First-principles data

formula & case & method & remark & Gibbs free energy rise ΔG (25 °C, between the two barrier-defining points of ωB97M-V) [kJ/mol] \\
\hline
the aqueous cleavage of the Si-O bond of Si(OH)2-O in the ring Si(OH)2O(SiH2O)4 (a cluster model of SiO2) by H2F3⁻ & 3 further explicit waters, etchant at 1 mol/L, associative path & B3LYP-D4/C-PCM & this method missed its lab check & 47.2 \\
Si–H bond of SiH$_{2}$(GeH$_{3}$)–H, a SiGe cluster model, cleaved by water with H$_{3}$PO$_{4}$ assisting, in water & explicit solvation by 3 extra waters, 1 molar etchant, direct channel, not via an adduct & B3LYP-D4/C-PCM & this method missed its lab check & 137.0 \\
Si–Ge bond oxidation in SiH$_{2}$(GeH$_{3}$)-GeH$_{3}$ (SiGe model cluster) by aqueous HO$_{2}$⁻ & 1 extra explicit H2O, 1 M etchant, multistep oxidation & B3LYP-D4/C-PCM & this method missed its lab check; with so few waters the barrier may be far off; ωB97M-V's barriers for Ge and SiGe are far above those from measured etch rates & 40.2 \\
HF-induced cleavage of the Si-C bond of SiF$_{3}$-CH$_{2}$OH in water (cluster model of an as-deposited or plasma-treated low-k film) & 3 additional explicit H₂O, etchant at 1 mol L⁻¹, associative reaction path & B3LYP-D4/C-PCM & this method missed its lab check & 139.9 \\
the aqueous cleavage of the Si-N bond of Si(OH)3-NH2 (a cluster model of silicon nitride) by OH⁻ & 6 further explicit waters, etchant at 1 mol/L, associative path & B3LYP-D4/C-PCM & this method missed its lab check; ωB97M-V's Si-N barriers are far below those from measured etch rates & 60.0 \\
aqueous cleavage of the Ge-Si bond of Ge(OH)-Si at a corner of a ten-atom cage cut from silicon and capped with H, as on a (111) face, with Si elsewhere (a cluster model of SiGe) by OH⁻ & 3 additional explicit H₂O, etchant at 1 mol L⁻¹, associative reaction path & B3LYP-D4/C-PCM & this method missed its lab check; ωB97M-V's barriers for Ge and SiGe are far above those from measured etch rates & 99.0 \\
the aqueous oxidation of the Al-As bond of AlCl2(H2O)-AsH2 (a cluster model of AlAs) by Br2 & 3 further explicit waters, etchant at 1 mol/L, multistep oxidation & B3LYP-D4/C-PCM & this method missed its lab check; rough, as its top isn't a saddle; the metal has fewer neighbors than in many solids, so may react far more easily than its film; the metal may hold too few waters; ωB97M-V's barriers on metals are below measured ones & 1.0 \\
OH⁻-induced Si–O scission of Si(OH)$_{3}$-OSi(NH$_{2}$)$_{3}$ (SiON cluster model) in water & 3 additional explicit H₂O, etchant at 1 mol L⁻¹, associative reaction path & B3LYP-D4/C-PCM & this method missed its lab check & 70.0 \\